Simulation summary

compound  theory  valence band offset ΔEv (positive if lower in SiO₂) [eV]  conduction band offset ΔEc (positive if lower in SiO₂) [eV]
LaNbO₄(110) [C2/c] on SiO₂(011̄1) [P3₂21]  r2SCAN+rVV10 with HSE06 band edges  1.11  -1.49